Computed values

An O atom (bonded to 2 Ga and 1 Zn; 2.82 Å from the defect) at interstitial H (charge -1; as H on metal; nearest metals Ga at 1.7 Å, In at 2.0 Å, In at 2.7 Å, Ga at 3.1 Å and Ga at 3.1 Å) in amorphous InGaZnO4 (cooled at 270 K/ps) was studied in HSE06 on r²SCAN geometries (remark: such values missed their lab check; a learned potential made the glass; usually not the lowest form at this charge; the sign means little, as η is near 1), where its ¹⁷O QCC (C_Q) equals -4.41 MHz.